* gas-phase reaction Ni(PF3)3 → Ni(PF3)2 + PF3: PBE0-D3(BJ) (remark: this method missed its lab check) molar reaction entropy Δ_rS_m at 298 K and 1 bar 167 J/(mol K)
* the gas-phase ligand exchange SiF3CH2CH3 + Zn(C2H5)2 → SiF2(CH2CH3)2 + Zn(C2H5)F: ωB97X-D3(BJ) reaction entropy change ΔS at 298 K and a pressure of 1 bar -8.4 J/(mol K), zero-point energy correction to the reaction enthalpy 1.4 kJ mol⁻¹
* gas-phase ligand exchange Ti(N(CH3)2)2Cl2 + Si2H6 → TiH(N(CH3)2)2Cl + SiH3SiH2Cl: ωB97X-D3(BJ) reaction entropy change ΔS at 298 K and a pressure of 1 bar 17.6 J/(mol K), zero-point energy correction to the reaction enthalpy -1.7 kJ mol⁻¹
* gas-phase ligand exchange Rh(acac)(cod) + AlI3 → Rh(cod)I + Al(acac)I2, acac: acetylacetonate, cod: 1,5-cyclooctadiene: ωB97X-D3(BJ) reaction entropy change ΔS at 298 K and a pressure of 1 bar 17.3 J/(mol K), zero-point energy correction to the reaction enthalpy 0.2 kJ mol⁻¹
* gas-phase reaction InMe2(OiPr) + H2O → InMe(OH)(OiPr) + CH4: PBE0-D3(BJ) (remark: not checked against measurements) molar reaction entropy Δ_rS_m at 298 K and 1 bar -24 J/(mol K)
* gas-phase protolysis Ru(MeCp)2 + N2H4 → Ru(NH2NH)(MeCp) + MeCpH, MeCpH: 1-methylcyclopentadiene: ωB97X-D3(BJ) reaction entropy change ΔS at 298 K and a pressure of 1 bar 48.5 J/(mol K), zero-point energy correction to the reaction enthalpy -6.5 kJ mol⁻¹
* protonolysis reaction ReF6(g) + H2O2(g) → Re(OOH)F5(g) + HF(g): ωB97X-D3(BJ) reaction entropy change ΔS at 298 K and a pressure of 1 bar -11.0 J/(mol K), zero-point energy correction to the reaction enthalpy -2.3 kJ mol⁻¹
* the gas-phase oxidative addition Mo(CH2CHCHCH2)2 + SiH2Cl2 → Mo(CH2CHCHCH2)2(SiH2Cl)Cl: ωB97X-D3(BJ) reaction entropy change ΔS at 298 K and a pressure of 1 bar -206.0 J/(mol K), zero-point energy correction to the reaction enthalpy 13.5 kJ mol⁻¹
* protolytic ligand substitution of AlH(CH$_3$)$_2$(g) with CH$_3$CH(CH$_3$)OH(g) that produces Al(CH$_3$CH(CH$_3$)O)(CH$_3$)$_2$(g) and releases H$_2$(g): ωB97X-D3(BJ) reaction entropy change ΔS at 298 K and a pressure of 1 bar -44.1 J/(mol K), zero-point energy correction to the reaction enthalpy -14.4 kJ mol⁻¹
* gas-phase HF activation by Rh(CH$_2$CHCH$_2$)(CO) through oxidative addition to yield RhH(CH$_2$CHCH$_2$)F(CO): ωB97X-D3(BJ) reaction entropy change ΔS at 298 K and a pressure of 1 bar -138.0 J/(mol K), zero-point energy correction to the reaction enthalpy 4.1 kJ mol⁻¹
* the gas-phase oxidative addition Ru(PhEt) + H2S → RuH(PhEt)(SH), PhEt: ethylbenzene: ωB97X-D3(BJ) (ωB97X-V for some structures) reaction entropy change ΔS at 298 K and a pressure of 1 bar -167.7 J/(mol K), zero-point energy correction to the reaction enthalpy 13.5 kJ mol⁻¹
* vapor-phase conversion of ReF$_6$ and Zn(C$_2$H$_5$)$_2$ into Re(C$_2$H$_5$)F$_5$ and Zn(C$_2$H$_5$)F by exchange of ligands: ωB97X-D3(BJ) reaction entropy change ΔS at 298 K and a pressure of 1 bar 3.8 J/(mol K), zero-point energy correction to the reaction enthalpy 5.2 kJ mol⁻¹
* gas-phase ligand exchange between RhCl3 and SiH(CH3)3 to form RhHCl2 and SiCl(CH3)3: ωB97X-D3(BJ) (remark: a ground state's spin is unsure) reaction entropy change ΔS at 298 K and a pressure of 1 bar 15.6 J/(mol K), zero-point energy correction to the reaction enthalpy -3.4 kJ mol⁻¹
* gas-phase reaction Ta(CH$_3$)$_3$Cl$_2$ + HCOOH → Ta(HCOO)(CH$_3$)$_2$Cl$_2$ + CH$_4$: ωB97X-D3(BJ) reaction entropy change ΔS at 298 K and a pressure of 1 bar -25.5 J/(mol K), zero-point energy correction to the reaction enthalpy -1.0 kJ mol⁻¹
* gas-phase [Cu(iPr-amd)] + H ⟶ [Cu(CH$_3$CH(CH$_3$)NC(CH$_3$)NC(CH$_3$)CH$_3$)] + H$_2$, iPr-amd: N,N'-diisopropylacetamidinate: ωB97X-D3(BJ) reaction entropy change ΔS at 298 K and a pressure of 1 bar 18.5 J/(mol K)
* abstraction reaction SiCl(CH$_3$)$_3$ + F → SiCl(CH$_2$)(CH$_3$)$_2$ + HF in the gas phase: ωB97X-D3(BJ) reaction entropy change ΔS at 298 K and a pressure of 1 bar 33.0 J/(mol K), zero-point energy correction to the reaction enthalpy -11.4 kJ mol⁻¹